rhombohedral ordered Ta1.5Nb1.5Sn (R32)
functional: MACE-MPA-0 (machine-learned potential)
Voigt–Reuss–Hill shear modulus: 63.97 GPa
Young's modulus (Voigt–Reuss–Hill average): 168.8 GPa
elastic modulus C11: 236.1 GPa
elastic modulus C12: 108.7 GPa
elastic modulus C13: 119.2 GPa
elastic modulus C33: 232.0 GPa